Calculated properties

| Compound | Symmetry | Case | Method | Remark | Result |
|---|---|---|---|---|---|
| TiAl | P4/mmm | free-standing 0.92 nm thick (111) film, indices of the four-atom cell, 4 atomic layers | PBEsol on rescaled r²SCAN geometries | functionals differ widely on its moments | density of states at the Fermi level 1.10 states/(eV atom) |
| HCOO on Mo(111) | - | lateral cell area: 1.2 nm² | RPBE//rev-vdW-DF2 | the surface itself rearranges; at best metastable in rev-vdW-DF2; a forced packing, past saturation | mean formation energy per adsorbate at 13.3 per nm², referenced to H2O(g), CH4(g) and H2(g) 2.73 eV |
| clean (-111) facet of m-HfO2 | - | reaction Hf(acnac)2* + Hacnac(g) → Hf(acnac)3* + H* (on O) (acnac = 4-iminopent-2-en-2-olate) at a top Hf atom (originally bonded to 6 O), A = 1.31 nm² per surface cell | rev-vdW-DF2//r²SCAN+rVV10 | not checked against measurements; a state may be metastable; crowded by its periodic images; the last uptake includes an O atom's return to its site | ligand uptake energy (negative = exothermic) -0.50 eV |
| SiMeCl3 adsorbed on bare Cu(111) | - | coverage 1.14 per nm², reacted: split into SiCH3Cl2 (on Cu) and Cl (on Cu), 1 Si-Cl bond opened | r²SCAN+rVV10 | this method missed its lab check; other products may be lower | energy change on reactive adsorption of the gas-phase molecule (negative if exothermic) -1.31 eV |
| OH-terminated α-cristobalite SiO2(101) bearing 4.9 single Si–OH groups per square nanometer | - | O atom (in C3H7AlO; bonded to C and Al; accepting an H bond from O) of the adsorbed product of the step O-AlMe(OiPr)* + H → O-Al(OiPr)* + CH4 (earlier: AlMe2(OiPr) monomer binds at O-H and loses Me as CH4), adsorbed at a surface density of 0.61 × 10¹⁴ per cm² | PBEsol ΔSCF on r²SCAN+rVV10 geometries | its lab check passed, but had no case like this; the product may have lower forms | oxygen 1s ionisation energy referred to the adsorbate-free surface's vacuum level after calibration against a single measured line 536.90 eV; ΔEB(O 1s) relative to the substrate line -1.04 eV |
| a free-standing (110) film of 6 cation layers cut from tetragonal (P42/nmc) ZrO2 | - | indexed on a 3.6 × 3.6 × 5.2 Å cell, with 3 H2O taken up on each face per 26 Å² cell | HSE06 on r²SCAN+rVV10 geometries | not checked against measurements | formation energy relative to monoclinic P21/c bulk and gas-phase H2O at 0 K -7.5 meV per cation; parent-crystal ΔE vs. bulk monoclinic (P21/c) 95.3 meV per cation |
| clean Si0.5Ge0.5(001)-2×1 | - | band of the antisymmetric Ge-H stretch of GeH3 bonded to Si (one mode per cell) at the reacting site after the step GeH4(g) → GeH3* + H* (at the two atoms of one dimer (bare Si and bare Si)), 2.5 nm² cell | rev-vdW-DF2 | the product may have lower forms | average bond length for the stretching mode 1.542 Å |
| TiSi | Pnma | at stoichiometry | r²SCAN + transition-state theory with r²SCAN vibrations | this method missed its lab check on diffusion in compounds; leaves out a mechanism that could be faster; a lower path may exist | Ea of Si net-transport diffusivity (not tracer) at 300 °C, ∥ c 5.23 eV; log₁₀(Dc / cm² s⁻¹) for net Si transport at 100 °C (non-tracer) -70.2; log₁₀(Dc / cm² s⁻¹) for net Si transport at 300 °C (non-tracer) -45.6; log₁₀(Dc / cm² s⁻¹) for net Si transport at 400 °C (non-tracer) -38.8; pre-exponential factor of the net-transport (non-tracer) diffusion coefficient of Si along the c axis 2 cm²/s; ΔV* for Si diffusion ∥ c (net transport, not tracer) 1.35 atomic volumes |
| clean C54-TiSi2(001) | - | N atom (bonded to 2 C and Si, and to Ti of the surface; one of 2 alike) of intact adsorbed SiH2(NEt2)2, adsorbed at a surface density of 0.64 × 10¹⁴ per cm² | r²SCAN ΔSCF on r²SCAN+rVV10 geometries | its lab check passed, but had no case like this; the thin slab distorts; the surface is metastable, as it has a lower form; partly dissociated, with a bond stretched by over 18% | binding energy of the N 1s photoemission line (zero at the Fermi level, calibrated using one measured line) 398.26 eV |
| Ru(0001) (clean surface) | - | reaction Ru(chd)(CO)3 → Ru(chd)(CO)2* + CO* (Ru(chd)(CO)3 = tricarbonyl(1,3-cyclohexadiene)ruthenium) at a full inhibitor layer of ethanol (bound by EtOH → C2H5O* + ½ H2; 5.7 per nm²), less one molecule per cell,, 1.57 nm² slab cell, gas phase at 10 Pa | transition-state theory on rev-vdW-DF2//r²SCAN+rVV10 | not checked against measurements; from a constrained structure, not a true saddle; the inhibitors move aside, over an unknown barrier; the rate leaves out the wait in a deeper state, so may be far too fast; the top may be a constrained point on the way into the layer; with estimated vibrations | log10(net TOF / s⁻¹) at 150 °C, without competing reactions -11.2; log10(net TOF / s⁻¹) at 250 °C, without competing reactions -9.7; log10(net TOF / s⁻¹) at 350 °C, without competing reactions -8.7 |
| the product complex of the gas-phase reaction Hf(N(CH3)2)4 + cyclo[NHSiH2NHSiH2] → Hf(cyclo[NSiH2NHSiH2])(N(CH3)2)3 + HN(CH3)2 | - | singlet; second reactant: a molecular model of a silazane ring of two Si; surface modeled: silicon nitride | ωB97X-D3(BJ) | a structure keeps a stray imaginary mode | relative entropy at 298 K and 1 bar (vs. separated reactants) -207.1 J/(mol K) |
| two-atom system of uncharged Al and Ta in free space | - | collision: head-on, energy: CM frame, electronic state: lowest found | scalar-relativistic MP2 | not checked against measurements; lacks spin-orbit coupling, which matters here | distance of closest approach at 10 eV 1.568 Å; distance of closest approach at 30 eV 1.307 Å; distance of closest approach at 100 eV 1.030 Å |